{"compound": "atomic F on F-precovered Ir(211) (5.5 F/nm²)", "system": "slab cell with a surface area of 1.09 nm²", "method": "r2SCAN+rVV10//rev-vdW-DF2", "remark": "the same calculation in rev-vdW-DF2 missed its lab check on clean surfaces", "ΔE_ads (negative for stable adsorption) [eV]": -3.30, "change in adsorption energy relative to the clean surface (positive = weaker binding) [eV]": 0.89}
{"compound": "atomic Cl adsorbed on Rh(211) precovered with 23.4 Si per nm²", "system": "1.07 nm² cell", "method": "optB88-vdW//rev-vdW-DF2", "remark": "the same calculation in rev-vdW-DF2 missed its lab check on clean surfaces; the surface itself rearranges; the layer rearranges into a lower form than its reference; an adsorbed state may be short-lived; the layer has a lower arrangement that the search missed", "ΔE_ads (negative for stable adsorption) [eV]": -3.44, "change in adsorption energy relative to the clean surface (positive = weaker binding) [eV]": 0.40}
{"compound": "atomic Cl adsorbed on Ge(100)-(2×1), with one Cl on each dimer atom", "system": "coverage 0.78 per nm²", "method": "RPBE-D3//r2SCAN+rVV10", "remark": "not checked against measurements; a self-trapped state could be lower; the gap nearly closes, so it's sensitive to the cell and method; a bond of the surface opens", "binding energy to the surface (negative if bound) [eV]": -1.54, "binding energy relative to ½ Cl2 (negative = more stable than ½ Cl2) [eV]": -0.25}
{"compound": "H2O on the Ti-ended clean TiN(111) slab", "system": "not dissociated, surface concentration 1.08E14 cm-2", "method": "rev-vdW-DF2", "remark": "the same calculation in r2SCAN+rVV10 missed its lab check; at best metastable, as a reacted form is lower in r2SCAN+rVV10", "binding energy to the surface (negative if bound) [eV]": -0.80}
{"compound": "CO adsorbed on GaN(0001) with OH on 3/4 of the top Ga atoms and H2O on the remaining 1/4", "system": "not dissociated, surface concentration 0.95E14 cm-2", "method": "rev-vdW-DF2//r2SCAN+rVV10", "remark": "not checked against measurements; the slab has an unscreened polarization field; the surface is metastable, as it has a lower form; at best metastable, as a reacted form is lower in r2SCAN+rVV10", "binding energy to the surface (negative if bound) [eV]": -0.18}
{"compound": "N2H4 adsorbed on the hydroxylated (110) surface of rutile SnO2 carrying 4.7 terminal and 4.7 bridging OH per nm²", "system": "not dissociated, surface concentration 0.78E14 cm-2", "method": "rev-vdW-DF2//r2SCAN+rVV10", "remark": "not checked against measurements; depends on the slab's thickness", "binding energy to the surface (negative if bound) [eV]": -0.68}
{"compound": "SiMe3Cl adsorbed on bare α-quartz SiO2(0001), closed by siloxane bridges", "system": "not dissociated, surface concentration 0.70E14 cm-2", "method": "r2SCAN+rVV10", "remark": "not checked against measurements", "binding energy to the surface (negative if bound) [eV]": -0.34}
{"compound": "NH3 on clean Si0.5Ge0.5(100)-p(2×2) with buckled dimers", "system": "not dissociated, surface concentration 0.82E14 cm-2", "method": "r2SCAN+rVV10", "remark": "this method missed its lab check; one random arrangement of the alloy", "binding energy to the surface (negative if bound) [eV]": -1.58}
{"compound": "RuCp2 adsorbed on Ru(0001) precovered with 10.1 H per nm²", "system": "slab cell with a surface area of 1.59 nm²", "method": "optB88-vdW//rev-vdW-DF2", "remark": "the same calculation in rev-vdW-DF2 missed its lab check on clean surfaces; the search may have missed a lower arrangement of the layer", "ΔE_ads (negative for stable adsorption) [eV]": -0.88, "change in adsorption energy relative to the clean surface (positive = weaker binding) [eV]": 0.20}
{"compound": "Mo(CO)6 adsorbed on Si(111) with monolayer CH3 termination of the top Si atoms", "system": "not dissociated, surface concentration 0.87E14 cm-2", "method": "r2SCAN+rVV10", "remark": "not checked against measurements", "binding energy to the surface (negative if bound) [eV]": -0.34}
{"compound": "AlMe2Cl adsorbed on chlorinated rutile TiO2(110), with 2.6 terminal Cl and 2.6 bridging Cl per nm²", "system": "not dissociated, surface concentration 0.87E14 cm-2", "method": "r2SCAN+rVV10", "remark": "not checked against measurements; depends on the slab's thickness; counts from the monomer, though the vapour can be largely dimers; at best metastable, as a reacted form is lower in r2SCAN+rVV10", "binding energy to the surface (negative if bound) [eV]": -1.70}
{"compound": "AlBr2Cl on Al-terminated γ-TiAl(110)", "method": "r2SCAN+rVV10//rev-vdW-DF2", "remark": "the same calculation in rev-vdW-DF2 missed its lab check; the slab's lower magnetic state isn't used", "ΔE_ads (negative for stable adsorption) [eV]": -2.21, "formation energy relative to Al(s), HBr(g), HCl(g) and H2(g) [eV]": -5.33}
{"compound": "HCl adsorbed on hydroxylated monoclinic ZrO2(-111), with 2.3 terminal OH, 2.3 bridging OH and 2.3 H2O per nm²", "system": "coverage 0.75 per nm², intact", "method": "ωB97M-V//r2SCAN+rVV10", "remark": "not checked against measurements; at best metastable, as a reacted form is lower in r2SCAN+rVV10", "binding energy to the surface (negative if bound) [eV]": -0.33}
{"compound": "SiH2I2 adsorbed on the clean Co(0001) surface", "system": "not dissociated, surface concentration 1.19E14 cm-2", "method": "rev-vdW-DF2", "remark": "the same calculation in r2SCAN+rVV10 missed its lab check; at best metastable, as a reacted form is lower in r2SCAN+rVV10", "binding energy to the surface (negative if bound) [eV]": -1.09}
{"compound": "H2 adsorbed on Ni/Si-terminated NiSi(111)", "method": "r2SCAN+rVV10//rev-vdW-DF2", "remark": "the same calculation in rev-vdW-DF2 missed its lab check", "ΔE_ads (negative for stable adsorption) [eV]": -0.06}
{"compound": "atomic Cl adsorbed on bare Cu(111)", "system": "coverage 1.14 per nm²", "method": "rev-vdW-DF2", "remark": "the same calculation in r2SCAN+rVV10 missed its lab check", "binding energy to the surface (negative if bound) [eV]": -3.38, "binding energy relative to ½ Cl2 (negative = more stable than ½ Cl2) [eV]": -1.97}
{"compound": "PhEt adsorbed on Mo(111)", "system": "PhEt: ethylbenzene", "method": "optB88-vdW//rev-vdW-DF2", "remark": "the same calculation in rev-vdW-DF2 missed its lab check", "ΔE_ads (negative for stable adsorption) [eV]": -1.88, "formation energy (reference species: CH4(g), H2(g)) [eV]": 5.54}
{"compound": "AlH2(Me-amd) adsorbed on Al-terminated θ-CuAl2(001)", "system": "Me-amd: N,N'-dimethylacetamidinate", "method": "optB88-vdW//rev-vdW-DF2", "remark": "the same calculation in rev-vdW-DF2 missed its lab check", "ΔE_ads (negative for stable adsorption) [eV]": -2.18, "formation energy relative to Al(s), CH4(g), NH3(g) and H2(g) [eV]": 1.65}
{"compound": "SiMe3(NHSiMe3) adsorbed on fluorinated monoclinic HfO2(-111), with 18.3 F per nm²", "system": "coverage 0.76 per nm², intact", "method": "RPBE-D3//r2SCAN+rVV10", "remark": "not checked against measurements; the surface is metastable, as it has a lower form; a bond of the surface opens", "binding energy to the surface (negative if bound) [eV]": -0.66}
{"compound": "SiHMe3 adsorbed on a free monolayer of MoS2, with one top S in 16 missing", "system": "not dissociated, surface concentration 0.72E14 cm-2", "method": "ωB97M-V//r2SCAN+rVV10", "remark": "not checked against measurements", "binding energy to the surface (negative if bound) [eV]": -0.50}
{"compound": "HCHO adspecies on the Al termination of Al3Ti(110)", "method": "rev-vdW-DF2", "remark": "this method missed its lab check", "ΔE_ads (negative for stable adsorption) [eV]": -1.60, "E_form (ref. CH4(g), H2O(g), H2(g)) [eV]": 0.74}
{"compound": "SiMe3(NHSiMe3) adsorbed on fluorinated α-Al2O3(0001), with 15.3 bridging F per nm²", "system": "not dissociated, surface concentration 0.73E14 cm-2", "method": "RPBE-D3//r2SCAN+rVV10", "remark": "not checked against measurements", "binding energy to the surface (negative if bound) [eV]": -0.51}
{"compound": "C2H4 adsorbed on the Si-terminated (112) surface of tetragonal WSi2", "method": "r2SCAN+rVV10//rev-vdW-DF2", "remark": "the same calculation in rev-vdW-DF2 missed its lab check", "ΔE_ads (negative for stable adsorption) [eV]": -1.61, "formation energy (reference species: CH4(g), H2(g)) [eV]": 1.00}
{"compound": "NH2 adsorbed on bare GaAs(110)", "system": "coverage 0.74 per nm², intact", "method": "HSE06-D3//r2SCAN+rVV10", "remark": "the same calculation in r2SCAN+rVV10 missed its lab check", "binding energy to the surface (negative if bound) [eV]": -1.82}